Simulation summary

## TiSe3 (P21/m)
HSE06+D3 results
mean nearest-neighbour (NN) separation for selenium: 2.395 Å

## (100) HfZrAs₂S₂ surface (Imm2), 5.3 Å thick
HISS results
remark: doubtful: it includes the strain energy of another functional's geometry
surface energy per unit area: 1.31 J m⁻²

## Ca₂IrRhZn₄ (Amm2)
r²SCAN+SOC results
mean density of states in a window of roughly ±0.4 eV centred on EF: 0.428 states/eV per atom

## NaSr₂Pb₂B₃N₆ (Fmmm)
mTASK results
me*: 0.44 m_0

## Ti₃RhCo₈ (P2/m)
r²SCAN results
remark: doubtful
GH: 50.50 GPa
E_Hill: 139.7 GPa
highest spin magnetic moment among all atomic sites: 1.571 μ_B
Poisson's ratio (Voigt–Reuss–Hill average): 0.383
isotropic aggregate VP: 5.647 km/s
isotropic aggregate VS: 2.462 km/s

## (110) Ti₂WAl surface (Fm-3m), 4.5 Å thick
AM05 results
remark: doubtful: it includes the strain energy of another functional's geometry
surface energy per unit area: 2.51 J m⁻²

## (110) YZn₂Ge₂ surface (Cmcm), 7.8 Å thick
SG4 results
remark: doubtful: it includes the strain energy of another functional's geometry
surface energy per unit area: 1.31 J m⁻²

## CsYSnCl6 (P312), (11-20) surface, 7.2 Å film
MGGAC results
E_vac − E_CBM: 2.50 eV

## VRu2Si (P4/mmm), Ta substituting for V, 1 in 8
HSE results
mean density of states in a window of roughly ±0.4 eV centred on EF: 0.094 states/eV per atom
electron spin polarization in an energy window around EF: 70.75 %
highest spin magnetic moment among all atomic sites: 1.491 μ_B

## Cs2CuAuCl6 (I4/mmm), (100) surface, 10.7 Å film
HSE results
E_vac − E_CBM: 4.84 eV

## La₂Cu₂O₅ (Pbam), substitutional hafnium on the lanthanum site, 1/8 substitution
r²SCAN results
mean density of states in a window of roughly ±0.4 eV centred on EF: 0.260 states/eV per atom

## YMn2Ge2 (I4/mmm), neutral Y vacancy, 25-atom cell, from the pure elements
optB88-vdW results
remark: doubtful: it includes the strain energy of another functional's geometry
formation enthalpy: 4.02 eV